DFT results

Task: estimate the r²SCAN+rVV10 result for Ag2ReCl6 [#148].
Answer: n-type DOS effective mass 4.1 m₀, effective density of states at the conduction band edge at room temperature 2.1e+20 per cm³, energy separation to the next conduction band of the same spin 0.09 eV, valence-band hole effective mass 2.3 m₀, DOS effective mass m*_DOS (holes) 2.9 m₀ and VB effective density of states at room temperature 1.3e+20 per cm³